{"compound": "Si2CN4", "space_group": "Aea2", "system": "oxygen substitutional on nitrogen, 8b site, 1 C neighbours, mean distance 1.21 Å, μ_i = μ_i(elemental phase)", "method": "rev-vdW-DF2 with HSE06 band edges", "remark": "not checked against measurements", "formation energy with Fermi level in mid gap [eV]": -0.36, "most stable charge with Fermi level in mid gap [e]": 0.00}
{"compound": "zinc-blende InP", "space_group": "F-43m", "system": "diffusion of indium-site gallium via indium vacancies, path: the lowest for long-range travel, charge -3", "method": "r2SCAN", "remark": "this method missed its lab check", "migration volume (positive if pressure raises the barrier) [Å³]": -0.3, "slope of the migration barrier with tensile biaxial strain in the (001) plane (minimum over orientations) [meV/%]": -49, "slope of the migration barrier with tensile biaxial strain in the (001) plane (maximum over orientations) [meV/%]": 101, "slope of the migration barrier with tensile strain under uniaxial stress along [110] (minimum over orientations) [meV/%]": -25, "slope of the migration barrier with tensile strain under uniaxial stress along [110] (maximum over orientations) [meV/%]": 60}
{"compound": "gas-phase DEA reaction NiF3 + e⁻ → NiF2⁻ + F", "method": "r2SCAN-D4//ωB97X-D3(BJ)", "remark": "not checked against measurements", "thermochemical threshold energy at 0 K [eV]": 0.43}
{"compound": "Er-substituted wurtzite GaN (16.7% cation-site substitution)", "system": "zero external stress, single Ga40Er8N48 SQS cell, lowest-lying free (unconstrained) switching path found, 48-f.u. cell", "method": "PBEsol", "remark": "not checked against measurements", "switching barrier [meV per formula unit]": 89.7}
{"compound": "amorphous SiO2 with 4.1 OH per nm², carrying the product of O-H* + RuCpEt(CO)2 → O-Ru(C5H5)(CO)2* + C2H6", "system": "H2 adsorbed, in-plane cell area 1.45 nm², pressure of the gas 10 Pa", "method": "transition-state theory on ωB97M-V//r2SCAN+rVV10", "remark": "not checked against measurements; one patch of a glass that a learned potential made; the precursor's own reaction is doubtful; the slab has a lower form", "log10 of the equilibrium fractional coverage by the intact molecule, ignoring reactions (250 °C)": -7.9}
{"compound": "gas-phase dissociation AlMe2(OAc) → AlMe2 + OAc", "method": "CCSD(T)//ωB97X-D3(BJ)", "remark": "not checked against measurements", "bond dissociation energy at 0 K [eV]": 6.11}
{"compound": "electron-induced heterolytic cleavage HfCl2Br → HfClBr⁺ + Cl⁻ in the gas phase", "method": "ωB97M-V//ωB97X-D3(BJ)", "remark": "not checked against measurements", "thermochemical threshold energy at 0 K [eV]": 9.08}
{"compound": "C", "space_group": "Fd-3m", "system": "defect pair of substitutional germanium and a lattice vacancy, lowest-energy configuration for each charge state", "method": "HSE06", "lowest principal value of the elastic dipole (positive if it expands the crystal) (charge -1, Fermi level at the valence band top) [eV]": -15.0, "middle principal value of the elastic dipole (positive if it expands the crystal) (charge -1, Fermi level at the valence band top) [eV]": 28.0, "highest principal value of the elastic dipole (positive if it expands the crystal) (charge -1, Fermi level at the valence band top) [eV]": 34.3}
{"compound": "Rh_3 on single-layer MoTe2", "system": "lowest-energy geometry found, no chemical reaction with the support", "method": "rev-vdW-DF2", "remark": "the same calculation in r2SCAN+rVV10 missed its lab check; an atom lies within the surface; rests on an intact structure that is metastable against reacting with the surface", "energy to detach one atom as an isolated adatom [eV]": -0.31}
{"compound": "sublimation 1/2 Ga2(OtBu)6(s) → GaC12H27O3(g)", "system": "molecular crystal, space group P-1, 1 formula unit per primitive cell, hypothetical packing copied from the In analogue, an ordered model of a disordered crystal", "method": "rev-vdW-DF2", "remark": "this method missed its lab check on differences between like compounds", "change in zero-point energy on sublimation [kJ/mol]": -4.1}
{"compound": "a-InGaZnO4 (cooling rate 270 K/ps)", "system": "Ga atom (bonded to 4 O; 3.63 Å from the defect) at an O vacancy (charge +2; the missing O was bonded to 1 Ga and 2 Zn; nearest metals Ga at 2.0 Å, Ga at 3.0 Å, Zn at 3.0 Å, Zn at 3.0 Å and Ga at 3.1 Å)", "method": "r2SCAN", "remark": "such values missed their lab check; a learned potential made the glass; includes a lasting rearrangement of the glass", "quadrupole coupling C_Q of ⁷¹Ga [MHz]": 12.4, "field-gradient asymmetry η": 0.37}
{"compound": "Ge(100)-(2×1), with one H on each dimer atom", "system": "etch step (*Ge)2(*GeH)GeH + HF(g) → (*Ge)(*GeH)GeHF + *GeH (HF breaking the Ge-Ge back bond), 1.28 nm² cell", "method": "r2SCAN+rVV10", "zero-point correction to the activation barrier (from the adsorbed state) [eV]": -0.09, "zero-point correction to the transition-state energy (relative to the separated reactants) [eV]": -0.05, "zero-point correction to the adsorption energy before reaction [eV]": 0.04, "zero-point correction to the reaction energy (from the separated reactants to the product) [eV]": 0.00}